Calculated properties

crystal & space group & system & theory & remark & adsorption energy per Cl atom relative to ½ Cl2 (negative = bound, no ZPE) [eV] \\
\hline
PtAl & P213 & free-standing 1.22 nm thick (100) film, 10 atomic layers, both faces Al/Pt-terminated and cut 0.92 Å above the next Al/Pt layer, with 4.2 Cl atoms/nm² adsorbed in an ordered layer on the top face & PBEsol on rescaled r2SCAN geometries & not checked against measurements & -2.03 \\
TiSi2 & Fddd & free-standing 1.24 nm thick (010) film, with a the shortest axis and c the longest, 18 atomic layers, both faces Si-terminated and cut 0.72 Å above the next Ti layer, with 4.9 Cl atoms/nm² adsorbed in an ordered layer on the top face & r2SCAN meta-GGA & not checked against measurements & -2.53 \\
Mo & Im-3m & free-standing 1.18 nm thick (111) film, 13 atomic layers, with 5.8 Cl atoms/nm² adsorbed in an ordered layer on the top face & RPBE on rescaled r2SCAN geometries & not checked against measurements & -2.65 \\